Crystal; Case; Functional; Remark; Median permeation barrier over 5 cells (highest point on the lowest-barrier path through the glass, relative to the free gas) [eV]; Median of E_TS − E_min for diffusion over 5 cells (TS: highest point of the easiest path through the glass, min: lowest-energy site) [eV]
As2Se3 glass; one He atom; r2SCAN on r2SCAN+rVV10 geometries; "not checked against measurements; a learned potential made the glass; in some cells a lower path may be missing, or the top is approximate, as no saddle converged"; 0.53; 0.44